Simulation summary

Q: What does DFT (r2SCAN) give for Li2CuVS4 (P-42m) (temperature: 600, phases: crystal)?
A: The volume of the crystal at 600 K from ab initio molecular dynamics is 24.61 A^3/atom.